r2SCAN on r2SCAN+rVV10 geometries predicts that a surface Hf atom (bonded to 5 O, and to Cl of the adsorbate; 1.7 Å below the adsorbate-free surface's top heavy atom) beside reacted HfCl4 (split into Cl3Hf (on Hf and O) and Cl (on Hf)) on bare amorphous HfO2 (coverage 0.84 per nm²) (remark: one small patch, and a learned potential made the glass; other products may be lower) has a ground-state QTAIM charge of Hf of 2.59 e and a Hf Bader charge (core-hole state, incl. hole charge) of 2.71 e.